compound & system & functional & remark & shortest edge of the pseudocubic cell [Å] & middle edge of the pseudocubic cell [Å] & longest edge of the pseudocubic cell [Å] \\
\hline
orthorhombic antipolar ZrO2 (space group No. 61, Pbca) containing lanthanum on 6.25% of its cation sites and charge-balancing oxygen vacancies on 1.56% of its O sites & coherent with the (001) plane of the polar phase at 0% biaxial strain, in its own most stable orientation, one SQS supercell (Zr30La2O63) & DFT-r2SCAN & not checked against measurements & 5.099 & 5.129 & 5.317 \\
antipolar orthorhombic (Pbca) HfO2 with Y on 12.5% of the cation sites and compensating vacancies on 3.12% of the O sites & clamped to the polar phase's (001) plane at +2% biaxial strain, in its own lowest orientation, one quasi-random Hf28Y4O62 cell & DFT-PBEsol & not checked against measurements & 4.978 & 5.156 & 5.344 \\
monoclinic (P21/c) HfO2 with Gd on 12.5% of cation sites and F on 6.25% of anion sites & σ = 0, single SQS configuration, Hf28Gd4O60F4 & DFT-PBEsol & not checked against measurements & 5.171 & 5.208 & 5.325 \\
non-polar orthorhombic (Pbcn) HfO2 with S on 1.56% of the anion sites & Hf32O63S cell at its equilibrium lattice parameters & r2SCAN+rVV10 & not checked against measurements & 4.922 & 5.215 & 5.722 \\
t-phase HfO2 (space group P42/nmc) with 6.25 cation% Sr and 6.25 cation% W & σ = 0, single SQS configuration, Hf28Sr2W2O64 & DFT-r2SCAN & not checked against measurements; the tetragonal cell is distorted, and is tetragonal only on average & 5.127 & 5.141 & 5.166 \\
polar orthorhombic (Pca21) Hf0.5Zr0.5O2 with La on 12.5% of the cation sites and compensating vacancies on 3.12% of the O sites & clamped to the polar phase's (001) plane at -2% biaxial strain, in its own lowest orientation, one quasi-random Hf14Zr14La4O62 cell & DFT (LDA) & not checked against measurements & 4.966 & 5.123 & 5.266 \\
tetragonal HfO2 (P42/nmc) with cation sites 3.12% occupied by Mg and O sites 1.56% vacant for compensation and 1.56% vacant uncompensated & σ = 0, single SQS configuration, Hf31MgO62 & r2SCAN+rVV10 & not checked against measurements; the tetragonal cell is distorted, and is tetragonal only on average & 5.048 & 5.048 & 5.158 \\
non-polar orthorhombic (Pbcn) HfO2 with Ca on 6.25% of the cation sites and Ta on 12.5% of the cation sites & stress-free, one quasi-random Hf26Ta4Ca2O64 cell & DFT-r2SCAN & not checked against measurements & 4.907 & 5.226 & 5.729 \\
tetragonal ZrO2 (P42/nmc) with anion-sublattice substitution of 1.56% N and 1.56% Cl & Zr32O62NCl cell at its equilibrium lattice parameters & DFT (LDA) & not checked against measurements & 5.059 & 5.064 & 5.154 \\